HSE06-D3(BJ) gives the band of the twist of NH2 bonded to Hf and Si (mixed with the wag of NH2 bonded to Hf and Si; the lower in wavenumber of 2 such; one mode per cell) at the reacting site after the step N-H* + HfCl4 → N-HfCl3* + HCl on (101)-oriented alpha-cristobalite SiO2 with 4.9 surface NH2 sites per nm² (in-plane cell area of 1.6 nm²) (remark: such values missed their lab check in r2SCAN+rVV10; one of several forms of this termination; the product may have lower forms) a harmonic frequency of 991 cm-1.
CCSD(T)//ωB97X-D3(BJ) predicts that the homogeneous gas reaction MoO2I2 + SiCl3 → MoO2I + SiCl3I (abstraction route) (remark: the same calculation in ωB97M-V missed its lab check on transition metals' reaction enthalpies) has an enthalpy of reaction at 298 K of -21.3 kJ/mol.
rev-vdW-DF2 gives Ti(CH3NCH2)(N(CH3)2)Cl2 adsorbed on N/Ti-terminated TiN(100) a longest Ti-N bond length in the adsorbate of 2.15 Å, a longest C-N bond length in the adsorbate of 1.47 Å and a longest Ti-Cl bond length in the adsorbate of 2.51 Å.
r²SCAN ΔSCF on r²SCAN+rVV10 geometries predicts that a C atom (in C5O5W; bonded to O and W, and to 3 Ru of the surface; one of 2 alike) of reacted W(CO)6 (split into C5O5W (on Ru) and CO (on Ru)) on (2×2)-O_hcp/Ru(0001) at θ_O = 0.25 (at a coverage of 0.99/nm²) (remark: its lab check passed, but had no case like this; other products may be lower) has a C 1s core-level binding energy relative to E_F (calibrated against one experimental peak) of 285.38 eV.